compound  space group  system  theory  remark  result  experiment
CuCoLaCa  Amm2  -  HSE06  -  enthalpy of formation 0.18 eV/atom  -
PbGe2Si5  I-42m  -  GFN1-xTB (tight binding)  -  elastic stiffness constant C44 42.11 GPa; Hill-averaged Poisson ratio 0.293; longitudinal acoustic velocity (polycrystalline average) 5.226 km/s; speed of sound (shear waves, polycrystal) 2.829 km/s; Debye temperature ΘD from the average sound velocity 322.9 K  -
ZrCu2Cl6  R-3  -  LDA  -  elastic stiffness constant C33 43.84 GPa; elastic stiffness constant C44 9.11 GPa; Hill-averaged Poisson ratio 0.346  -
Ge2S3Se  Pm  -2% biaxial strain in the (100) plane  r2SCAN+rVV10  -  lowest zone-centre optic mode frequency (negative when imaginary) 104.2 cm^-1  -
PbMgC4N4S4  I-4  -  evGW@r2SCAN  -  calculated VBM–CBM gap 4.28 eV  -
ScRhH6  R-3m  -  PET-OMAD-S (machine-learned potential)  -  K0 87 GPa  -
CsN3  P4/mmm  -  GGA-PBEsol  without LO-TO splitting  highest Γ-point phonon frequency 2137 cm^-1  CsN3 (I4/mcm): highest zone-centre phonon = 2022 cm⁻¹ (azide antisymmetric stretch (nu3), infrared active)
Zn2Ge  Fm-3m  -  r2SCAN+D3(BJ)-ATM  -  average volume per atom 17.4 Å³/atom  -